{"compound": "Ga3Al2P2As3", "space_group": "Cm", "system": "Zn-for-Al substitution (site 2 of 2), substituted fraction x = 1/6", "method": "r²SCAN+rVV10", "energy of substitution [eV]": 1.3}